Within r²SCAN, LiMnO$_4$Si (Imma) is found to have a maximum atomic magnetic moment μ$_{max}$ of 3.23 μB, a magnetisation μ$_{0M}$ of 0.00 T and an energy of the lowest non-ferromagnetic order relative to the ferromagnetic state of -22 meV per magnetic atom.
Within r²SCAN, perovskite MoNaO$_3$ (remark: the magnetic order is undecided) is found to have a maximum atomic magnetic moment μ$_{max}$ of 0.09 μB, a magnetisation μ$_{0M}$ of 0.03 T, a spin polarization ratio at the Fermi energy (absolute value) of 5 % and an energy of the lowest non-ferromagnetic order relative to the ferromagnetic state of 1 meV per magnetic atom.
perovskite potassium nickel trifluoride was studied in r²SCAN, where its maximum atomic magnetic moment μ$_{max}$ equals 1.68 μB, its magnetisation μ$_{0M}$ equals 0.00 T and its energy of the lowest non-ferromagnetic order relative to the ferromagnetic state equals -113 meV per magnetic atom. In the lab, it shows an ordered moment of 2.2 μB (perovskite, for Ni).